DFT results

transition-state theory on optB88-vdW//r²SCAN+rVV10 (no better than guessing on published processes) gives the initial uptake of tricarbonyl(trimethylenemethane)ruthenium after the inhibitor (dimethylamino)trimethylsilane (100 Pa; a layer with a one-molecule gap in each cell wherever it stays) on bare Ru(0001) versus amorphous SiO2 with 4.1 OH per nm² (precursor at 10 Pa) (remark: r2SCAN+rVV10 missed its lab check on sticking probabilities; first steps on ideal surfaces, not a film's selectivity; one patch of a glass that a learned potential made; the reference surface relaxed to a lower form; the slab has a lower form; this approach missed its lab check on selectivity; uptake on Ru(0001) may be too high; uptake on SiO2 is rough) a log10(R_Ru(0001)/R_SiO2) for uptake at 150 °C of 15.8.